Calculated properties

compound & symmetry & system & theory & remark & result \\
\hline
BaYGe₄N₇ & P6₃mc & conduction electrons & r2SCAN with spin–orbit coupling & - & Seebeck coefficient at 300 K and a carrier concentration of 1e+18 cm⁻³ -322 μV K⁻¹; Seebeck coefficient at 300 K and a carrier concentration of 1e+19 cm⁻³ -143 μV K⁻¹; Seebeck coefficient at 300 K and a carrier concentration of 1e+20 cm⁻³ -39 μV K⁻¹ \\
Ag2ZnSnTeS3 & Cm & electrons & HSE06 with spin–orbit coupling & - & Seebeck coefficient at 300 K and a carrier concentration of 1e+18 cm⁻³ -266 μV K⁻¹; Seebeck coefficient at 300 K and a carrier concentration of 1e+19 cm⁻³ -101 μV K⁻¹; Seebeck coefficient at 300 K and a carrier concentration of 1e+20 cm⁻³ -30 μV K⁻¹ \\
Ag2InAlTe4 & I-4 & holes & HSE06 with spin–orbit coupling & - & Seebeck coefficient at 300 K and a carrier concentration of 1e+18 cm⁻³ 447 μV K⁻¹; Seebeck coefficient at 300 K and a carrier concentration of 1e+19 cm⁻³ 261 μV K⁻¹; Seebeck coefficient at 300 K and a carrier concentration of 1e+20 cm⁻³ 112 μV K⁻¹; Seebeck coefficient at 300 K and a carrier concentration of 1e+21 cm⁻³ 34 μV K⁻¹ \\
Cu₂ZrTeSeS & C2/m & conduction electrons & r2SCAN with spin–orbit coupling & The undoped crystal's own electrons and holes change the coefficient by 10 μV/K or more up to 10¹⁸ per cm³ at 300 K, up to 10¹⁹ at 600 K and up to 10²⁰ at 900 K, and the second set's often at heavier doping and lower temperature too. Those values, of which some even have their sign reversed, hang on the gap, and on giving electrons and holes the same relaxation time. r2SCAN usually makes a gap too narrow. HSE06 gives these bands a gap of 0.70 eV & Seebeck coefficient at 300 K and a carrier concentration of 1e+18 cm⁻³ -483 μV K⁻¹; Seebeck coefficient at 300 K and a carrier concentration of 1e+19 cm⁻³ -304 μV K⁻¹; Seebeck coefficient at 300 K and a carrier concentration of 1e+20 cm⁻³ -128 μV K⁻¹; Seebeck coefficient at 300 K and a carrier concentration of 1e+21 cm⁻³ -18 μV K⁻¹ \\
zinc thioaluminate & Fd3̄m & conduction electrons & r2SCAN with spin–orbit coupling & - & Seebeck coefficient at 300 K and a carrier concentration of 1e+18 cm⁻³ -479 μV K⁻¹; Seebeck coefficient at 300 K and a carrier concentration of 1e+19 cm⁻³ -285 μV K⁻¹; Seebeck coefficient at 300 K and a carrier concentration of 1e+20 cm⁻³ -118 μV K⁻¹; Seebeck coefficient at 300 K and a carrier concentration of 1e+21 cm⁻³ -34 μV K⁻¹ \\
W7MoSe16 & P-6m2 & electrons & r2SCAN with spin–orbit coupling & The undoped crystal's own electrons and holes change the coefficient by 10 μV/K or more up to 10¹⁸ per cm³ at 900 K, and the second set's often at heavier doping and lower temperature too. Those values hang on the gap, and on giving electrons and holes the same relaxation time. r2SCAN usually makes a gap too narrow. HSE06 gives these bands a gap of 1.40 eV & Seebeck coefficient at 300 K and a carrier concentration of 1e+18 cm⁻³ -569 μV K⁻¹; Seebeck coefficient at 300 K and a carrier concentration of 1e+19 cm⁻³ -372 μV K⁻¹; Seebeck coefficient at 300 K and a carrier concentration of 1e+20 cm⁻³ -187 μV K⁻¹; Seebeck coefficient at 300 K and a carrier concentration of 1e+21 cm⁻³ -61 μV K⁻¹ \\
InGeSe & R3̄m & conduction electrons & HSE06 with spin–orbit coupling & - & Seebeck coefficient at 300 K and a carrier concentration of 1e+18 cm⁻³ -174 μV K⁻¹; Seebeck coefficient at 300 K and a carrier concentration of 1e+19 cm⁻³ -54 μV K⁻¹ \\
HgPdP₂O₇ & C2/c & hole carriers & HSE06 with spin–orbit coupling & The holes are so heavy that they may hop rather than move in bands, which the calculation assumes & Seebeck coefficient at 300 K and a carrier concentration of 1e+18 cm⁻³ 736 μV K⁻¹; Seebeck coefficient at 300 K and a carrier concentration of 1e+19 cm⁻³ 538 μV K⁻¹; Seebeck coefficient at 300 K and a carrier concentration of 1e+20 cm⁻³ 342 μV K⁻¹; Seebeck coefficient at 300 K and a carrier concentration of 1e+21 cm⁻³ 154 μV K⁻¹ \\
CaHfGe₂O₇ & C2 & hole carriers & HSE06 with spin–orbit coupling & - & Seebeck coefficient at 300 K and a carrier concentration of 1e+18 cm⁻³ 665 μV K⁻¹; Seebeck coefficient at 300 K and a carrier concentration of 1e+19 cm⁻³ 467 μV K⁻¹; Seebeck coefficient at 300 K and a carrier concentration of 1e+20 cm⁻³ 276 μV K⁻¹; Seebeck coefficient at 300 K and a carrier concentration of 1e+21 cm⁻³ 123 μV K⁻¹ \\
Pd₂OF₂ & I4₁/amd & conduction electrons & HSE06 with spin–orbit coupling & - & Seebeck coefficient at 300 K and a carrier concentration of 1e+18 cm⁻³ -719 μV K⁻¹; Seebeck coefficient at 300 K and a carrier concentration of 1e+19 cm⁻³ -520 μV K⁻¹; Seebeck coefficient at 300 K and a carrier concentration of 1e+20 cm⁻³ -321 μV K⁻¹; Seebeck coefficient at 300 K and a carrier concentration of 1e+21 cm⁻³ -122 μV K⁻¹ \\
Ta₂Co₂AlSb & I4̄2d & conduction electrons & HSE06 with spin–orbit coupling & - & Seebeck coefficient at 300 K and a carrier concentration of 1e+18 cm⁻³ -569 μV K⁻¹; Seebeck coefficient at 300 K and a carrier concentration of 1e+19 cm⁻³ -373 μV K⁻¹; Seebeck coefficient at 300 K and a carrier concentration of 1e+20 cm⁻³ -190 μV K⁻¹; Seebeck coefficient at 300 K and a carrier concentration of 1e+21 cm⁻³ -57 μV K⁻¹ \\
uranyl fluoride & R3̄m & hole carriers & HSE06 with spin–orbit coupling & - & Seebeck coefficient at 300 K and a carrier concentration of 1e+18 cm⁻³ 662 μV K⁻¹; Seebeck coefficient at 300 K and a carrier concentration of 1e+19 cm⁻³ 464 μV K⁻¹; Seebeck coefficient at 300 K and a carrier concentration of 1e+20 cm⁻³ 270 μV K⁻¹; Seebeck coefficient at 300 K and a carrier concentration of 1e+21 cm⁻³ 106 μV K⁻¹ \\
Sr₂Ti₆O₁₁N₂ & Cm & conduction electrons & r2SCAN with spin–orbit coupling & - & Seebeck coefficient at 300 K and a carrier concentration of 1e+18 cm⁻³ -686 μV K⁻¹; Seebeck coefficient at 300 K and a carrier concentration of 1e+19 cm⁻³ -487 μV K⁻¹; Seebeck coefficient at 300 K and a carrier concentration of 1e+20 cm⁻³ -287 μV K⁻¹; Seebeck coefficient at 300 K and a carrier concentration of 1e+21 cm⁻³ -75 μV K⁻¹ \\
CaMgSi & Pnma & electrons & HSE06 with spin–orbit coupling & - & Seebeck coefficient at 300 K and a carrier concentration of 1e+18 cm⁻³ -513 μV K⁻¹; Seebeck coefficient at 300 K and a carrier concentration of 1e+19 cm⁻³ -323 μV K⁻¹; Seebeck coefficient at 300 K and a carrier concentration of 1e+20 cm⁻³ -148 μV K⁻¹; Seebeck coefficient at 300 K and a carrier concentration of 1e+21 cm⁻³ -47 μV K⁻¹ \\
Na3In(PO4)2 & C2/m & electrons & r2SCAN with spin–orbit coupling & - & Seebeck coefficient at 300 K and a carrier concentration of 1e+18 cm⁻³ -412 μV K⁻¹; Seebeck coefficient at 300 K and a carrier concentration of 1e+19 cm⁻³ -221 μV K⁻¹; Seebeck coefficient at 300 K and a carrier concentration of 1e+20 cm⁻³ -73 μV K⁻¹ \\
Zn2GaAsO6 & C2/c & electrons & HSE06 with spin–orbit coupling & - & Seebeck coefficient at 300 K and a carrier concentration of 1e+18 cm⁻³ -332 μV K⁻¹; Seebeck coefficient at 300 K and a carrier concentration of 1e+19 cm⁻³ -150 μV K⁻¹; Seebeck coefficient at 300 K and a carrier concentration of 1e+20 cm⁻³ -41 μV K⁻¹ \\